Computed values

formula & space group & functional & result \\
\hline
ScCoGa$_{3}$ & Pm$\bar{3}$m & DFT (r2SCAN) & mean Bader charge (Sc) 1.46 e; mean Bader charge (Co) -0.53 e; mean Bader charge (Ga) -0.31 e \\
C16H11NOS2 & P-1 & r2SCAN+rVV10 & mean Bader charge (C) 0.05 e; mean Bader charge (H) 0.07 e; mean Bader charge (O) -1.18 e; mean Bader charge (N) -1.33 e; mean Bader charge (S) 0.48 e \\
CoNi$_{2}$ & Pnma & DFT (r2SCAN) & mean Bader charge (Co) 0.18 e; mean Bader charge (Ni) -0.09 e \\
spinel CuRh$_{2}$S$_{4}$ & - & DFT (r2SCAN) & mean Bader charge (Cu) 0.61 e; mean Bader charge (Rh) 0.63 e; mean Bader charge (S) -0.47 e \\
CsSnPS$_{4}$ & Pnma & r2SCAN+rVV10 & mean Bader charge (Cs) 0.83 e; mean Bader charge (Sn) 1.14 e; mean Bader charge (P) 1.63 e; mean Bader charge (S) -0.90 e \\
PaRuIn & C2/m & DFT (r2SCAN) & mean Bader charge (Pa) 1.33 e; mean Bader charge (Ru) -1.13 e; mean Bader charge (In) -0.21 e \\
SrIrCuSi$_{2}$ & I$\bar{4}$m2 & DFT (r2SCAN) & mean Bader charge (Sr) 1.37 e; mean Bader charge (Ir) -1.71 e; mean Bader charge (Cu) -0.11 e; mean Bader charge (Si) 0.23 e \\
Pr$_{2}$Pt$_{2}$In & P4/mbm & DFT (r2SCAN) & mean Bader charge (Pr) 1.57 e; mean Bader charge (Pt) -1.46 e; mean Bader charge (In) -0.22 e \\
BaAg$_{2}$SiTe$_{2}$S$_{2}$ & C2 & r2SCAN+rVV10 & mean Bader charge (Ag) 0.26 e; mean Bader charge (Ba) 1.48 e; mean Bader charge (Si) 1.91 e; mean Bader charge (Te) -0.71 e; mean Bader charge (S) -1.24 e \\
V$_{3}$Sb$_{2}$ & C2/m & DFT (r2SCAN) & mean Bader charge (V) 0.62 e; mean Bader charge (Sb) -0.92 e \\
Ba$_{2}$BeAs$_{2}$ & Ibam & r2SCAN+rVV10 & mean Bader charge (Ba) 1.29 e; mean Bader charge (Be) 1.47 e; mean Bader charge (As) -2.03 e \\
SrCaMgF6 & P-31c & DFT (r2SCAN) & mean Bader charge (Sr) 1.75 e; mean Bader charge (Ca) 1.67 e; mean Bader charge (Mg) 1.79 e; mean Bader charge (F) -0.87 e \\
CsLiZrCl$_{6}$ & P$\bar{3}$1c & r2SCAN+rVV10 & mean Bader charge (Cs) 0.90 e; mean Bader charge (Li) 0.91 e; mean Bader charge (Zr) 2.47 e; mean Bader charge (Cl) -0.71 e \\
Ta2MnRh9 & P4/mmm & DFT (r2SCAN) & mean Bader charge (Ta) 1.61 e; mean Bader charge (Mn) 0.89 e; mean Bader charge (Rh) -0.46 e \\
SrIrSn$_{3}$ & I4mm & DFT (r2SCAN) & mean Bader charge (Sr) 1.41 e; mean Bader charge (Ir) -1.42 e; mean Bader charge (Sn) 0.00 e \\
Sc$_{4}$AgS$_{2}$ & Cmcm & DFT (r2SCAN) & mean Bader charge (Sc) 1.41 e; mean Bader charge (Ag) -2.20 e; mean Bader charge (S) -1.72 e \\